{"compound": "F at the (11-24)[1-100] symmetric tilt grain boundary in hcp Ru", "system": "most stable site, one solute atom per 0.65 nm²", "method": "r²SCAN", "closest F-Ru separation at the solute atom [angstrom]": 2.09, "Bader charge on the F solute atom [e]": -0.72, "site volume of the F solute from Voronoi tessellation [Å³]": 13.9}